Simulation summary

1. rocksalt rubidium bromide (space group Fm-3m): HSE06 hybrid DFT calculated band gap Eg 5.53 eV [measured: band gap = 7.7 eV (single crystal)]
2. RbTi2O2F5 (space group Pmm2): r2SCAN meta-GGA calculated EP at the smallest direct gap 0.00 eV
3. tin dibromide (space group Pnma): r2SCAN+rVV10 net magnetization 0.00 μB per atom
4. Rh6PbGeAs3 (space group P-6m2): r2SCAN meta-GGA V/N 15.7 Å^3/atom
5. PbHgI4 (space group Cm): optB86b-vdW calculated density 6.10 g/cm3
6. NaBaP (space group P-62m): r2SCAN meta-GGA optical permittivity ε_opt 7.31
7. Ra2PdZrO6 (space group R3m): r2SCAN meta-GGA optical permittivity ε_opt 5.09, lowest optical phonon frequency 60 cm-1, highest optical phonon frequency for q → 0 including the nonanalytic term 791 cm-1, largest principal refractive index 2.39, maximum principal value of the zirconium Born effective charge tensor 7.62 e
8. Mg2MnGa3 (space group Cmcm): r2SCAN meta-GGA enthalpy of formation -0.20 eV/atom
9. stannous chlorofluoride (space group Pnma): r2SCAN with independent particles and HSE06's gap, at 589 nm birefringence at 589 nm (if below the direct band gap) 0.108, sub-direct-gap refractive index n(589 nm) 2.00
10. KNa3Al4Si4O16 (space group I-4): a learned potential, harmonic, on a structure that the potential relaxed and DFT didn't frequency of the softest zone-centre optic mode with a machine-learning interatomic potential (negative when imaginary) 53 cm-1, maximum phonon frequency at Γ from a machine-learned interatomic potential (no NAC) 1101 cm-1, lowest cell-doubling zone-boundary phonon frequency (MLIP, imaginary modes shown as negative) 6 cm-1, largest imaginary phonon frequency from a machine-learning potential (given as negative, 0 if none) 0 cm-1, upper limit of the phonon spectrum predicted by an ML potential 1126 cm-1, average phonon frequency from a machine-learning interatomic potential 473 cm-1
11. HgZn3 (space group Cmcm): r2SCAN meta-GGA net magnetization 0.00 μB per atom
12. ThZnAsN (space group R-3m): HSE06 hybrid DFT calculated band gap Eg 1.35 eV
13. LiAgBr2 (space group P4/mmm): r2SCAN+rVV10 net magnetization 0.00 μB per atom
14. thorium monotelluride (space group P6_3/mmc): r2SCAN meta-GGA enthalpy of formation -1.17 eV/atom
15. AlSiS3 (space group C2/m): HSE06 hybrid DFT calculated Eg^dir 3.66 eV
16. MgGa2I4 (space group C2/m): r2SCAN meta-GGA clamped-ion permittivity ε∞ computed with the r2SCAN functional 5.89
17. Hf2CuSb3 (space group P-4m2): r2SCAN meta-GGA 300 K resistivity of 8-nm-wide square nanowires calculated with the r²SCAN functional 52.1 uOhm cm
18. LiMnS2 (space group I4_1/amd): r2SCAN meta-GGA largest local moment 3.78 μB, spontaneous magnetization 0.72 T, abs(P(EF)) 100 %, energy advantage of parallel spin alignment over the best alternative arrangement 9 meV per magnetic atom
19. magnesium metaphosphate (space group C2/c): r2SCAN+rVV10 enthalpy of formation -2.63 eV/atom
20. RbBe2Sb2 (space group I4/mmm): r2SCAN+rVV10 enthalpy of formation -0.20 eV/atom
21. AcBiO2Se (space group Cm): r2SCAN, of the electrons alone, at long wavelengths optical refractive index 2.628, birefringence 0.326
22. LiYCSe (space group C2/m): linear response in PBEsol electron-phonon coupling constant λ 0.74
23. Li2PdF (space group R-3m): r2SCAN meta-GGA net magnetization 0.00 μB per atom
24. Rb3PdAuO4 (space group Cmcm): HSE06 hybrid DFT calculated band gap Eg 3.23 eV
25. CsPb2Nb3O10 (space group P4/mmm): r2SCAN meta-GGA calculated Eg^dir 2.58 eV
26. Sc2RuZn3 (space group R-3m): r2SCAN meta-GGA calculated density 6.63 g/cm3, formation energy with respect to competing phases 6 meV per atom, cohesive energy Ec 3.59 eV/atom, density of states at the Fermi level 0.56 per eV per atom
27. BSeBr (space group Pm): r2SCAN+rVV10 calculated band gap Eg 1.41 eV
28. MgI3(SCN) (space group Pmn2_1): HSE06 hybrid DFT calculated Eg^dir 1.47 eV
29. YSbBr6 (space group P312): HSE06+D3 net magnetization 0.00 μB per atom
30. delafossite LuAgO2 (space group R-3m): HSE06 hybrid DFT net magnetization 0.00 μB per atom
31. L12 Mg3In: r2SCAN meta-GGA ρ(300 K) 6.2 uOhm cm
32. YMnH8 (space group Fm-3m): DFT (PBEsol) calculated density 4.08 g/cm3, density of states at the Fermi level 0.24 per eV per atom